Simulation summary

formula, symmetry, system, functional, remark, valence band maximum below the vacuum level [eV]
NaRhS2, P-3m1, "(11-20) facet, 9.0 Å thick film", rSCAN, -, 4.9
Sr4O3F2, C2/m, "(010) facet, 3.6 Å thick film", HSE06, -, 4.1
MgZnSe2, Pna21, "(100) surface, 10.6 Å film", HSE06, -, 6.6
Ba2Se3, P-1, "(010) facet, 14.7 Å thick film", r2SCAN, -, 3.6
Sr3AsSb, Pmmn, "(100) facet, 7.1 Å thick film", PBEsol, -, 3.8
Cs2CdAsH, P2_1/m, "(100) facet, 7.2 Å thick film", optB88-vdW, -, 1.9
Ba2PtAs2, C2/m, "(010) surface, 4.3 Å film", WC, -, 2.0
Al5P4Sb, I-4, "(100) facet, 17.7 Å thick film", SCAN+rVV10, -, 5.2
K2CdSnS4, I-42m, "(001) facet, 13.4 Å thick film", HSE06, -, 6.4
CaCdPH, P63mc, "(11-20) surface, 6.3 Å film", r2SCAN, -, 4.6
double perovskite NaBa2O6I, -, "(110) facet, 8.8 Å thick film", r2SCAN, -, 5.9
RbAlPH, P6_3mc, "(11-20) facet, 5.9 Å thick film", WC, -, 3.2
SiGe, Pmma, "(001) facet, H-capped slab of thickness 16.6 Å", r2SCAN, -, 4.7
KLiCu2Cl4, I222, "(001) surface, 12.0 Å film", r2SCAN, -, 5.4
CaInBr3, -, "(010)-oriented film, around 14 Å in thickness", r2SCAN, -, 6.0
Pb4SSe2Te, R3m, "(11-20) facet, 4.3 Å thick film", HSE06, -, 5.2
CdZn3Se2Te2, R3m, "(11-20) surface, 8.4 Å film", HISS, -, 6.3
ZrPbO4, I4_1md, "(100) facet, 10.4 Å thick film", r2SCAN, -, 7.3
BaAgBiTe3, P2_1/m, "(010) facet, 6.8 Å thick film", r2SCAN+rVV10, -, 4.6
Sr2SnO2S2, C2/m, "(010) facet, 7.6 Å thick film", HSE06, -, 5.4
CaTiF6 (calcium hexafluorotitanate), -, "(001)-oriented film, ~8 Å thick, outermost F replaced by Cl", LDA, -, 8.3
MgCd2Hg2Te5, R3m, "(11-20) surface, 4.6 Å film", HSE06, -, 5.8
PdSnSe4, -, "neutral Se vacancy (next to 2 Pd and 1 Sn) in a sheet, 36-atom cell", HSEsol, doubtful, 5.9
CaAg2GeF8, Cmmm, "(010) facet, 3.8 Å thick film", MS-B86bl, -, 6.3